Relaxed structures from a DFT study of N on O's site next to Sn on Hf's site in HfO2 (P21/c)

They can include metastable forms and reference structures, such as a clean host or a free molecule. Learned potentials proposed many of the starting structures, and made any amorphous part.

A periodic cell (Hf47NO95Sn, charge +2, net moment 1 μB), relaxed in r2SCAN:
144
Lattice="-4.2421 10.3633 -5.2226 4.2421 10.3633 5.2226 11.0983 -5.1817 -5.2226" pbc="T T T"
Sn 7.712 7.636 -9.028
O 6.365 6.443 -7.938
O 6.608 3.875 -7.751
O 6.713 9.081 -7.738
O 8.473 1.734 -7.022
O 3.433 6.871 -7.038
Hf 5.036 2.758 -6.756
Hf -0.017 8.011 -6.732
Hf 5.107 7.997 -6.739
Hf 7.299 0.214 -6.311
Hf 7.178 5.222 -6.339
Hf 2.202 5.4 -6.317
Hf 2.19 10.583 -6.312
Hf 7.325 10.589 -6.313
N 8.497 6.885 -6.088
O 9.031 -0.85 -6.039
O 3.932 4.308 -6.02
O 9.008 4.338 -6.034
O -1.205 9.515 -5.993
O 3.918 9.491 -6.041
O 9.065 9.525 -6.027
O 10.833 -3.835 -5.352
O 5.728 1.337 -5.328
O 10.861 1.333 -5.343
O 0.638 6.523 -5.338
O 5.787 6.493 -5.299
O 10.943 6.513 -5.315
O 0.617 11.697 -5.317
O 5.733 11.71 -5.344
O 10.863 11.699 -5.331
O 6.23 3.85 -5.087
O 1.116 9.043 -5.102
O 6.221 9.049 -5.126
O 8.337 6.427 -4.775
O 8.053 0.894 -4.416
O 2.937 6.06 -4.412
O 2.936 11.243 -4.423
O 8.047 11.243 -4.426
O -2.229 11.228 -4.317
Hf 9.762 15.311 -4.163
Hf 9.751 -0.197 -4.142
Hf 9.882 4.929 -4.142
Hf 4.623 4.966 -4.108
Hf -0.465 10.168 -4.109
Hf 4.636 10.166 -4.143
Hf 9.76 10.161 -4.124
Hf 12.009 2.349 -3.695
Hf 6.865 2.371 -3.679
Hf 12.021 7.547 -3.686
Hf 1.757 7.572 -3.703
Hf 6.806 7.645 -3.665
Hf 1.766 12.747 -3.697
Hf 6.85 12.737 -3.716
Hf 11.993 12.721 -3.709
O 8.624 -1.73 -3.411
O 3.466 3.464 -3.394
O 8.546 3.586 -3.417
O -1.64 8.641 -3.413
O 3.488 8.643 -3.414
O 8.548 8.701 -3.388
O 3.476 13.841 -3.41
O 8.569 13.818 -3.43
O -1.663 13.73 -3.283
O 5.302 1.254 -2.712
O 10.411 1.251 -2.727
O 10.428 6.415 -2.739
O 0.187 6.455 -2.727
O 5.292 6.45 -2.71
O 0.172 11.642 -2.69
O 5.29 11.607 -2.723
O 10.411 11.607 -2.719
O 5.324 16.811 -2.719
O 5.808 -1.26 -2.493
O 0.685 3.938 -2.505
O 5.777 3.926 -2.487
O 10.921 3.911 -2.515
O 0.678 9.12 -2.496
O 5.805 9.087 -2.505
O 10.896 9.088 -2.496
O 0.698 14.314 -2.5
O 5.801 14.287 -2.503
O 7.692 6.765 -1.977
O 2.492 1.716 -1.782
O 7.629 1.722 -1.821
O 12.729 1.73 -1.8
O 2.499 6.9 -1.791
O 12.725 6.912 -1.798
O 2.505 12.098 -1.801
O 7.6 12.053 -1.82
O 2.517 17.274 -1.806
Hf -0.902 2.814 -1.548
Hf 4.211 2.797 -1.505
Hf 9.333 2.822 -1.525
Hf -0.899 7.979 -1.54
Hf 4.208 7.97 -1.506
Hf 9.338 7.981 -1.539
Hf 4.233 13.177 -1.519
Hf -0.767 13.218 -1.425
Hf 1.315 0.211 -1.078
Hf 1.326 5.401 -1.097
Hf 6.438 5.385 -1.087
Hf 11.554 5.399 -1.086
Hf 1.369 10.58 -1.096
Hf 6.429 10.568 -1.07
Hf 1.356 15.788 -1.085
O 3.013 4.27 -0.751
O 8.138 4.282 -0.776
O 13.281 4.318 -0.816
O 8.126 9.429 -0.78
O 3.065 9.495 -0.81
O 3.06 14.685 -0.809
O 4.85 6.485 -0.098
O 9.991 6.52 -0.119
O 4.87 11.691 -0.108
O 5.35 3.845 0.124
O 0.228 3.854 0.083
O 10.47 3.858 0.099
O 0.245 9.02 0.113
O 5.364 9.009 0.109
O 10.478 9.034 0.115
O 0.275 14.221 0.129
O 5.375 14.208 0.109
O 0.241 19.389 0.112
O 2.05 5.999 0.837
O 7.214 6.106 0.76
O 12.311 6.056 0.804
O 2.089 11.209 0.829
O 7.191 11.241 0.798
O 2.083 16.417 0.81
Hf 3.772 4.943 1.111
Hf 8.903 4.972 1.088
Hf 3.8 10.14 1.099
Hf 8.898 10.134 1.094
Hf 3.808 15.334 1.081
Hf 6.006 7.556 1.526
Hf 11.125 7.558 1.523
Hf 5.999 12.731 1.529
O 2.626 8.613 1.789
O 7.712 8.665 1.838
O 2.624 13.822 1.789
O 4.436 6.44 2.501
O 4.432 11.62 2.502
O 4.928 9.112 2.732
Hf 3.363 7.981 3.696

A periodic cell (Hf47NO95Sn, charge +1), relaxed in r2SCAN:
144
Lattice="-4.2421 10.3633 -5.2226 4.2421 10.3633 5.2226 11.0983 -5.1817 -5.2226" pbc="T T T"
Hf 7.623 7.67 -8.938
O 6.068 6.533 -8.043
O 6.658 3.961 -7.723
O 6.661 9.108 -7.719
N 8.671 6.548 -7.367
O 8.486 1.694 -7.046
O 3.353 6.907 -7.022
Hf 5.08 2.808 -6.749
Hf -0.049 8.023 -6.709
Hf 5.076 7.966 -6.747
Hf 7.284 0.224 -6.318
Sn 7.363 5.297 -6.284
Hf 2.186 5.403 -6.313
Hf 2.196 10.584 -6.299
Hf 7.3 10.575 -6.301
O 8.999 -0.872 -6.035
O 3.907 4.302 -6.025
O 8.974 9.38 -6.02
O 3.905 9.495 -6.027
O 9.034 4.172 -5.935
O -1.255 9.588 -5.895
O 5.779 6.468 -5.382
O 5.717 1.342 -5.328
O 10.852 1.336 -5.329
O 0.623 6.523 -5.331
O 10.874 6.521 -5.337
O 0.592 11.686 -5.3
O 5.744 11.693 -5.332
O 10.844 11.693 -5.345
O 6.248 3.846 -5.115
O 1.102 9.028 -5.087
O 6.213 9.01 -5.115
O 8.151 6.148 -4.524
O 8.044 0.91 -4.433
O 2.944 6.042 -4.415
O 2.938 11.23 -4.409
O 8.066 11.231 -4.436
Hf 9.724 -0.184 -4.141
Hf 4.652 4.955 -4.138
Hf 9.812 4.952 -4.124
Hf 4.66 10.142 -4.134
Hf 9.774 10.131 -4.139
Hf 9.776 15.349 -4.129
Hf -0.395 10.118 -4.028
Hf 6.872 2.39 -3.68
Hf 11.987 2.365 -3.703
Hf 1.776 7.54 -3.698
Hf 6.892 7.551 -3.721
Hf 11.987 7.559 -3.703
Hf 1.791 12.746 -3.7
Hf 6.883 12.735 -3.706
Hf 12.002 12.729 -3.704
O -2.253 11.186 -3.539
O 8.562 -1.684 -3.408
O 3.481 3.438 -3.409
O 8.567 3.517 -3.366
O -1.592 8.582 -3.414
O 3.485 8.634 -3.427
O 8.578 8.671 -3.386
O -1.649 13.823 -3.446
O 3.497 13.834 -3.414
O 8.611 13.827 -3.431
O 5.314 6.443 -2.757
O 5.299 1.265 -2.706
O 10.407 1.256 -2.72
O 0.207 6.418 -2.724
O 10.432 6.44 -2.717
O 0.273 11.616 -2.71
O 5.31 11.626 -2.73
O 10.413 11.625 -2.733
O 5.272 16.829 -2.708
O 5.77 -1.249 -2.476
O 0.684 3.915 -2.502
O 5.783 3.928 -2.496
O 10.921 3.917 -2.491
O 0.693 9.101 -2.484
O 5.801 9.109 -2.504
O 10.902 9.104 -2.5
O 0.672 14.278 -2.5
O 5.814 14.301 -2.504
O 7.617 1.72 -1.797
O 12.735 1.694 -1.804
O 2.51 6.908 -1.804
O 7.638 6.865 -1.841
O 12.752 6.9 -1.806
O 2.531 12.101 -1.788
O 7.623 12.072 -1.813
O 2.479 17.309 -1.774
O 2.463 1.716 -1.718
Hf -0.863 13.16 -1.563
Hf -0.897 2.829 -1.542
Hf 4.212 2.791 -1.506
Hf 9.335 2.818 -1.511
Hf -0.886 7.949 -1.514
Hf 4.24 7.983 -1.536
Hf 9.33 7.991 -1.517
Hf 4.241 13.174 -1.524
Hf 1.259 0.14 -1.206
Hf 1.333 5.402 -1.095
Hf 6.445 5.389 -1.096
Hf 11.56 5.405 -1.087
Hf 1.349 10.592 -1.078
Hf 6.438 10.575 -1.087
Hf 1.33 15.761 -1.089
O 3.047 4.318 -0.819
O 8.154 4.304 -0.778
O 13.302 4.334 -0.82
O 3.061 9.496 -0.826
O 8.139 9.467 -0.772
O 3.059 14.695 -0.821
O -0.075 1.337 -0.129
O 4.876 6.503 -0.132
O 9.982 6.518 -0.108
O 4.877 11.695 -0.12
O 5.361 3.839 0.111
O 10.484 3.85 0.112
O 0.195 3.9 0.082
O 0.274 9.034 0.123
O 5.363 9.014 0.106
O 10.461 9.037 0.125
O 0.248 14.218 0.108
O 5.363 14.207 0.116
O 0.271 19.405 0.103
O 2.067 6.046 0.801
O 7.195 6.069 0.806
O 12.298 6.069 0.796
O 2.074 11.232 0.811
O 7.172 11.233 0.826
O 2.06 16.402 0.804
Hf 3.784 4.961 1.075
Hf 8.914 4.974 1.095
Hf 3.775 10.134 1.056
Hf 8.894 10.156 1.103
Hf 3.79 15.331 1.08
Hf 6.01 7.543 1.511
Hf 11.103 7.565 1.53
Hf 6 12.741 1.527
O 2.611 8.623 1.797
O 2.614 13.824 1.8
O 7.68 8.696 1.873
O 4.441 6.432 2.486
O 4.422 11.604 2.467
O 4.903 9.094 2.691
Hf 3.33 7.968 3.697
